First-principles data

Sr3ScTa2O9 (P-3m1), neutral antisite Sc on the Sr sublattice (site 2 of 2), 30-atom supercell
functional: r2SCAN+SOC
density of states within about 0.4 eV of the Fermi level: 0.171 states/eV per atom

Cs2TiF6 (Fm-3m), (110) surface, 9.5 Å film
functional: r2SCAN+D3(BJ)-ATM+SOC
ionization potential: 8.7 eV

In3AlP2As2 (Amm2), As-site N, 1 in every 8 substituted
functional: HSE06
computed widest gap near the Fermi level: 0.833 eV
computed gap between filled and empty levels: 0.833 eV

Te4AsP3S2 (Cm)
functional: LDA
remark: doubtful
hole mass (harmonic mean over directions): 0.223 m_e
energy of mixing from Te2As2S and Te2P2S in the R-3m structure: 5.012 meV/atom

TiAl3N4 (I4/mmm), Ti-site Pb, x_Pb = 12.5%
functional: HSE06
remark: doubtful: the cell isn't fully relaxed
density of states within about 0.4 eV of the Fermi level: 0.204 states/eV per atom

Cu2InSeS2 (Cc)
functional: r2SCAN+rVV10
density of states within about 0.4 eV of the Fermi level: 0.475 states/eV per atom

strontium lanthanum gallate (I4mm)
functional: HSE06
formation energy: -2.8 eV per atom

CoTeS, B substituting for S in a sheet, 1 in 12
functional: LDA
remark: doubtful: it includes the strain energy of another functional's geometry
substitution energy: 2.6 eV

TiZn3 (P6_3/mmc), (0001) surface, 8.5 Å thick layer
functional: LDA
work function: 4.3 eV

RbFeO6I (P312)
functional: PBEsol
remark: without LO-TO splitting
highest zone-center phonon frequency: 684 cm⁻¹

Cs2GeSe4 (C2/m), Cs-site Ba (site 2 of 2), 1 in every 12 substituted
functional: r2SCAN+rVV10+SOC
remark: doubtful: it includes the strain energy of another functional's geometry
substitution energy: -0.6 eV

pyrochlore-type indium disilicate, In-site Se, 1 in every 8 substituted
functional: HSE06
substitution energy: 5.4 eV

NbWRuCo5 (Pmm2), neutral W-on-Nb antisite, 32-atom cell
functional: r2SCAN+SOC
density of states within about 0.4 eV of the Fermi level: 0.789 states/eV per atom

Mg3CuAl3Ge2 (P-62m)
functional: r2SCAN
formation energy: -0.2 eV per atom

HfPdCu (P4/mmm)
functional: MACE-MPA-0 (machine-learned potential)
shear modulus (Hill average): 59.54 GPa
Young's modulus (Hill average): 156.6 GPa
elastic constant C11: 182.7 GPa
elastic constant C12: 133.2 GPa
elastic constant C13: 96.27 GPa
elastic constant C33: 258.3 GPa

rubidium tin trichloride (Amm2), (010) surface, 11.4 Å thick layer
functional: rev-vdW-DF2
remark: doubtful: it includes the strain energy of another functional's geometry
surface energy: 0.1 J/m²